Simulation summary

Crystal, Case, Functional, Remark, Result
"hydroxylated hexagonal La2O3(0001), with 10.0 OH per nm²", "reaction O-H* + RuO4 → O-RuO3(OH)*, 1.20 nm² cell", optB88-vdW//r²SCAN+rVV10, "r2SCAN+rVV10 missed its lab check on barriers; an electron probably moves on adsorption; its electronic state is in doubt; the slab has a lower form; the surface has many forms, and lower ones may exist", activation barrier (from the adsorbed state) 0.53 eV
pristine TiN(100), "reaction C2H5S* + H2 → C2H6S + H* at a full inhibitor layer of diethyl sulfide (bound by Et2S → C2H5S* + C2H5*; 2.2 per nm²), 1.78 nm² supercell", optB88-vdW//r²SCAN+rVV10, r2SCAN+rVV10 missed its lab check on layers' densities and losses, activation barrier (from the adsorbed state) 0.60 eV; transition-state energy (relative to the separated reactants) 0.51 eV; reaction energy (from the separated reactants to the adsorbed products) 0.48 eV; reaction energy (from the separated reactants to the separated products) 1.73 eV; desorption energy of the gaseous product 1.26 eV
non-crystalline HfO₂ with 6.7 surface OH groups per square nanometer, "reaction O-H* + Mo(PhEt)2 → O-Mo(PhEt)(PhEt·H)* (Mo(PhEt)2 = bis(ethylbenzene)molybdenum), 1.19 nm² supercell", r²SCAN+rVV10, this method missed its lab check on barriers; a lower path may exist; crowded by its periodic images; one patch of a glass that a learned potential made, activation barrier (from the adsorbed state) 1.63 eV; transition-state energy (relative to the separated reactants) 0.23 eV
"Si0.5Ge0.5(100)-(2×1), with one H on each dimer atom", "reaction Ge-H* + RuO4 → Ge-(RuO4·H)*, 1.22 nm² cell", optB88-vdW//r²SCAN+rVV10, "r2SCAN+rVV10 missed its lab check on barriers; a lower, reacted state exists; one random arrangement of the alloy", activation barrier (from the adsorbed state) 0.07 eV
bare Co(0001), "reaction CoCp2 → Co(C5H5)* + C5H5* (CoCp2 = bis(cyclopentadienyl)cobalt) at a full inhibitor layer of acetic acid (bound by AcOH → C2H3O2* + ½ H2; 6.8 per nm²), 1.47 nm² cell", rev-vdW-DF2//r²SCAN+rVV10, "not checked against measurements; a structure isn't fully relaxed; a surface atom is drawn up, over an unknown barrier; from a constrained structure, not a true saddle; its electronic state is in doubt", activation barrier (from the adsorbed state) 4.50 eV
"AlN(0001), with NH2 on three in four of the top Al atoms and NH3 on the rest, carrying the product of N-H* + Ru(dmpd)2 → N-Ru(dmpd)* + Hdmpd", "reaction Ru(dmpd)* + H2 → RuH* + Hdmpd, 1.00 nm² supercell", r²SCAN+rVV10, not checked against measurements; the polar slab has an unscreened field; the precursor's own reaction is doubtful; the reference surface relaxed to a lower form; the saddle may be that of another motion, activation barrier (from the adsorbed state) 1.42 eV; transition-state energy (relative to the separated reactants) 1.35 eV
bare Ru(0001), "reaction Ru(acac)3 → C15H20O6Ru* + H* (by C-H scission; Ru(acac)3 = tris(acetylacetonato)ruthenium), 1.57 nm² cell", RPBE//r²SCAN+rVV10, r2SCAN+rVV10 missed its lab check on barriers; crowded by its periodic images; the adsorbed molecule has a nearly broken bond, activation barrier (from the adsorbed state) 0.77 eV
"amorphous Si3N4 with 4.3 NH2 and 4.3 NH per nm², carrying the product of N-H* + Ru(EtCp)(NC4H4) → N-Ru(EtCp)* + pyrrole", "reaction Ru(EtCp)* + H2 → RuH* + EtCpH, 1.16 nm² supercell", ωB97M-V//r²SCAN+rVV10, not checked against measurements; a lower path may exist; its edge-sharing tetrahedra may be unusually reactive; one patch of a glass that a learned potential made; the precursor's own reaction is doubtful; the saddle covers only part of the step; the slab has a lower form, activation barrier (from the adsorbed state) 0.96 eV; transition-state energy (relative to the separated reactants) 0.84 eV
non-crystalline SiO₂ with 4.1 surface OH groups per square nanometer, "reaction C10H23OSi* + H* → C10H24OSi at a full inhibitor layer of (dimethylamino)dimethyl(octyl)silane (bound by SiMe2(nOct)(NMe2) + H* → SiC10H23* + C2H7N; 2.8 per nm²), 1.45 nm² supercell", ωB97M-V//r²SCAN+rVV10, r2SCAN+rVV10 missed its lab check on layers' densities and losses; a higher saddle may lie on the way; an unconfirmed saddle; one patch of a glass that a learned potential made; the slab has a lower form, activation barrier 1.71 eV
hydroxylated rutile SnO₂(110) (4.7 terminal and 4.7 bridging OH per nm²), "reaction Ru(tmm)(CO)3 → Ru(tmm)(CO)2* + CO (Ru(tmm)(CO)3 = tricarbonyl(trimethylenemethane)ruthenium), 1.29 nm² supercell", r²SCAN+rVV10, this method missed its lab check on barriers; sensitive to the slab's thickness, activation barrier (from the adsorbed state) 1.66 eV; transition-state energy (relative to the separated reactants) 1.10 eV
"distorted cubic TaN(100), bare", "reaction Ru(EtCp)(dmpd) → C14H19Ru* + H* (by C-H scission, on the surface's metal atoms; Ru(EtCp)(dmpd) = (2,4-dimethylpentadienyl)(ethylcyclopentadienyl)ruthenium), 1.54 nm² supercell", r²SCAN+rVV10, this method missed its lab check on barriers; a higher saddle may lie on the way; a structure isn't fully relaxed; crowded by its periodic images; its electronic state is in doubt; other bonds change too; the adsorbed molecule has a nearly broken bond; the ideal slab's distortion is peculiar to this cell, activation barrier (from the adsorbed state) 1.59 eV
bare W(110), "reaction CH3S* + H2O → MeSH + OH* at a full inhibitor layer of methanethiol (bound by MeSH → CH3S* + ½ H2; 8.1 per nm²), 1.48 nm² cell", RPBE//r²SCAN+rVV10, r2SCAN+rVV10 missed its lab check on layers' densities and losses; a higher saddle may lie on the way; other bonds change too, activation barrier (from the adsorbed state) 1.92 eV; transition-state energy (relative to the separated reactants) 2.05 eV